DFT-r2SCAN run on KTP-type RbGeO(PO₄) finished: total magnetic moment per atom = 0.00 μB per atom
DFT-HSE06 run on Lu2BiO (P4/nmm) finished: total magnetic moment per atom = 0.00 μB per atom
r2SCAN+U run on FeRuO₄ (Cmmm) finished: total magnetic moment per atom = 0.35 μB per atom
DFT-r2SCAN run on Sr₄HgCdPb₂ (R3̄m) finished: total magnetic moment per atom = 0.00 μB per atom